{"formula": "monoclinic Sc6MgAl3", "sg": "P21/m", "xc": "r2SCAN meta-GGA", "closest Sc–Al contact distance [angstrom]": 2.91, "closest Sc–Mg contact distance [angstrom]": 2.97, "nearest-neighbour spacing d(Sc–Sc) [angstrom]": 3.00}
{"formula": "rhombohedral PuAm6O12", "sg": "R-3", "xc": "r2SCAN meta-GGA", "closest Pu–O contact distance [angstrom]": 2.18, "closest Am–O contact distance [angstrom]": 2.26}
{"formula": "monoclinic InSn", "sg": "P21/m", "xc": "r2SCAN meta-GGA", "nearest-neighbour spacing d(In–In) [angstrom]": 3.03, "nearest-neighbour spacing d(Sn–Sn) [angstrom]": 3.03}
{"formula": "C14H8N2", "sg": "P21/c", "xc": "r²SCAN+rVV10", "closest C–H contact distance [angstrom]": 1.08, "closest C–N contact distance [angstrom]": 1.33, "nearest-neighbour spacing d(C–C) [angstrom]": 1.36}
{"formula": "AmS2Cl2", "sg": "C2/m", "xc": "r²SCAN+rVV10", "nearest-neighbour spacing d(S–S) [angstrom]": 2.00, "closest Am–Cl contact distance [angstrom]": 2.72}
{"formula": "Ba3Pt4Zn2In2", "sg": "P-3m1", "xc": "r2SCAN meta-GGA", "closest Pt–Zn contact distance [angstrom]": 2.60, "closest Pt–In contact distance [angstrom]": 2.68, "closest Ba–Pt contact distance [angstrom]": 3.31}
{"formula": "Nb6Si5", "sg": "Ibam", "xc": "r2SCAN meta-GGA", "closest Nb–Si contact distance [angstrom]": 2.48, "nearest-neighbour spacing d(Si–Si) [angstrom]": 2.50}
{"formula": "NaCl-type PuAs", "xc": "r²SCAN+rVV10", "closest Pu–As contact distance [angstrom]": 2.96}
{"formula": "monoclinic SrNi3Cu9", "sg": "C2/m", "xc": "r2SCAN meta-GGA", "closest Ni–Cu contact distance [angstrom]": 2.38, "nearest-neighbour spacing d(Ni–Ni) [angstrom]": 2.38, "nearest-neighbour spacing d(Cu–Cu) [angstrom]": 2.42, "closest Sr–Cu contact distance [angstrom]": 3.00}
{"formula": "monoclinic EuSnI4", "sg": "C2/m", "xc": "r²SCAN+rVV10", "closest Sn–I contact distance [angstrom]": 3.18, "closest Eu–I contact distance [angstrom]": 3.22}
{"formula": "orthorhombic CaCuP2", "sg": "Cmcm", "xc": "r2SCAN meta-GGA", "closest Cu–P contact distance [angstrom]": 2.31, "closest Ca–P contact distance [angstrom]": 2.93}
{"formula": "tetragonal SrCu4TiO(PO4)4", "sg": "P4212", "xc": "r²SCAN+U", "closest P–O contact distance [angstrom]": 1.53, "closest Ti–O contact distance [angstrom]": 1.71, "closest Cu–O contact distance [angstrom]": 1.92, "closest Sr–O contact distance [angstrom]": 2.60}